DFT results

1. orthorhombic PdAl3(110) slab (space group Cmcm, #63): r2SCAN surface energy 0.94 J/m²
2. monoclinic In2Mo3O12 (indium(III) molybdate) (space group C2/c, #15), (010)-oriented surface: r2SCAN surface energy 0.16 J/m²
3. gray tin (elemental tin), (111)-oriented surface: r2SCAN surface energy 0.81 J/m² [experiment: Sn (I41/amd): mean surface energy = 0.673 J/m² (at melting point, in vacuum, zero creep)]
4. orthorhombic Zr3In(001) slab (space group Pmma, #51): r2SCAN surface energy 1.28 J/m²
5. MgIr2PtGe2 (space group Pnma), (212) surface: r2SCAN (remark: perhaps lowered by a distortion) surface energy 1.30 J/m²
6. triclinic SnGe5(011) slab (space group P-1, #2): r2SCAN+rVV10 (remark: may be polar) surface energy 1.16 J/m²
7. orthorhombic BaAg2GeS4(001) slab (space group I222, #23): r2SCAN+rVV10 surface energy 0.50 J/m²
8. orthorhombic Ta3Ni4Be2Si2(015) slab (space group Immm, #71), without spin polarization: r2SCAN surface energy 2.65 J/m²
9. cubic ordered In0.5Ga0.5As(100) slab (space group F-43m, #216): r2SCAN+rVV10 surface energy 0.91 J/m²
10. rhombohedral BeNiAl4O8(01-18) slab (space group R-3m, #166): r2SCAN+U surface energy 1.58 J/m²
11. monoclinic Ga3Al8IrO18(100) slab (space group P21/m, #11): r2SCAN surface energy 0.85 J/m²
12. tetragonal Ba4Zn4Ge19(112) slab (space group I-42m, #121): r2SCAN surface energy 0.78 J/m²